Q: What does HSE06 hybrid DFT give for Mg on Al's site next to Zn on Al's site in wurtzite AlN [P63mc] (charge +1, spin 3/2, about C1 symmetry, nucleus: Mg with 4 N at 1.98 to 2.25 Å, part of the defect, 2.25 Å from the atom with the most spin) (remark: the ground state is unsure; the isotropic part lacks core polarization)?
A: The ²⁵Mg HFC principal component Aii (smallest in magnitude) is 3.37 MHz, the ²⁵Mg principal hyperfine coupling constant of intermediate magnitude is 4.58 MHz and the ²⁵Mg principal hyperfine coupling constant of largest magnitude is 5.65 MHz.